Crystal & Symmetry & Theory & E_f [eV per atom] \\
\hline
B11 TiAu & P4/nmm, #129 & PBEsol & -0.48 \\